compound	symmetry	functional	remark	enthalpy of mixing ΔH<sub>mix</sub> with respect to pure P63/mmc magnesium and P63/mmc silver [meV per atom]
orthorhombic Mg<sub>3</sub>Ag	Immm	MACE-MPA-0 (machine-learned potential)	doubtful: the cell and its end members may not have kept one structure	-106.1